| compound | system | functional | remark | result |
|---|---|---|---|---|
| CH3CH2I* → CH2CH2I* + H* on Cp-precovered Ir(111) (1.9 Cp/nm²) | surface cell area 1.61 nm² | harmonic transition-state theory on rev-vdW-DF2 | this method missed its lab check on clean surfaces' barriers; the layer has a lower arrangement that the search missed; further bonds break past the saddle | lg(k_fwd/s⁻¹) at 200 °C 11.0; lg(k_fwd/s⁻¹) at 300 °C 11.3; lg(k_fwd/s⁻¹) at 400 °C 11.6; log10 of the reverse rate coefficient in s⁻¹ per surface site at 300 °C, for unit coverages of the reacting species 10.1 |
| the reaction SiH2(CH3)2* → SiH2CH3* + CH3* on Ni(111) | - | harmonic transition-state theory on rev-vdW-DF2 | this method missed its lab check on barriers; the path may rise further; it probably has a faster way to split; only an estimate, as no saddle converged; further bonds break past the saddle | lg(k_fwd/s⁻¹) at 200 °C 11.5; lg(k_fwd/s⁻¹) at 300 °C 11.6; lg(k_fwd/s⁻¹) at 400 °C 11.6; log10 of the reverse rate coefficient in s⁻¹ per surface site at 300 °C, for unit coverages of the reacting species -0.5; log₁₀ of the surface reaction probability per collision from the gas phase at 300 °C -1.0 |
| the reaction Ru(cymene)* + O* → Ru(cyclo[C(CH(CH2)(CH3))CHCHC(CH3)CHCH])* + OH* on Ru(10-15) | cymene: p-cymene | harmonic transition-state theory on rev-vdW-DF2 | this method missed its lab check on barriers; an adsorbate's ring lies on the surface, and has nearly left its metal | common logarithm of the rate constant of the forward reaction in s⁻¹ per site, at 200 °C and unit coverages -2.4; common logarithm of the rate constant of the forward reaction in s⁻¹ per site, at 300 °C and unit coverages 0.3; common logarithm of the rate constant of the forward reaction in s⁻¹ per site, at 400 °C and unit coverages 2.1 |
| reaction HfCp(NH)Cl3* → HfCpCl3* + NH* on Hf/N-terminated HfN(100) | - | harmonic transition-state theory on optB88-vdW//rev-vdW-DF2 | the same calculation in rev-vdW-DF2 missed its lab check on barriers | lg(k_fwd/s⁻¹) at 200 °C -9.2; lg(k_fwd/s⁻¹) at 300 °C -5.4; lg(k_fwd/s⁻¹) at 400 °C -2.8; log10 of the reverse rate coefficient in s⁻¹ per surface site at 300 °C, for unit coverages of the reacting species 6.5 |
| reaction Zr(MeCp)* → Zr(cyclo[C(CH3)CHCCHCH])* + H* on Al-terminated D023-ZrAl3(110) | - | harmonic transition-state theory on r2SCAN+rVV10//rev-vdW-DF2 | the same calculation in rev-vdW-DF2 missed its lab check on barriers | lg(k_fwd/s⁻¹) at 200 °C -5.5; lg(k_fwd/s⁻¹) at 300 °C -2.4; lg(k_fwd/s⁻¹) at 400 °C -0.2; log10 of the reverse rate coefficient in s⁻¹ per surface site at 300 °C, for unit coverages of the reacting species 2.4 |
| reaction Co(tmeda)Cl2* → Co(CH3N(CH2)CH2CH2N(CH3)CH3)Cl2* + H* on Si-terminated CoSi2(111) | tmeda: tetramethylethylenediamine | harmonic transition-state theory on rev-vdW-DF2 | this method missed its lab check on barriers; the barrier may be far too high, as the path may not begin at the reactant's lowest pose | lg(k_fwd/s⁻¹) at 200 °C 1.4; lg(k_fwd/s⁻¹) at 300 °C 3.6; lg(k_fwd/s⁻¹) at 400 °C 5.2 |
| reaction CH2CH2I* + O* → CH2ICH* + OH* on the W(110) surface | - | harmonic transition-state theory on r2SCAN+rVV10//rev-vdW-DF2 | the same calculation in rev-vdW-DF2 missed its lab check on barriers; the path's real top is probably higher; only an estimate, as no saddle converged | common logarithm of the rate constant of the forward reaction in s⁻¹ per site, at 200 °C and unit coverages 1.1; common logarithm of the rate constant of the forward reaction in s⁻¹ per site, at 300 °C and unit coverages 3.3; common logarithm of the rate constant of the forward reaction in s⁻¹ per site, at 400 °C and unit coverages 4.9 |
| CH3CH2OH* dissociation into CH2CH2OH* + H* on the Mo(110) surface at an acac coverage of 2.3 nm⁻² | 1.75 nm² cell, acac: acetylacetonate | harmonic transition-state theory on rev-vdW-DF2 | this method missed its lab check on clean surfaces' barriers; the layer has a lower arrangement that the search missed | lg(k_fwd/s⁻¹) at 200 °C 4.7; lg(k_fwd/s⁻¹) at 300 °C 5.9; lg(k_fwd/s⁻¹) at 400 °C 6.8; log10 of the reverse rate coefficient in s⁻¹ per surface site at 300 °C, for unit coverages of the reacting species 4.4 |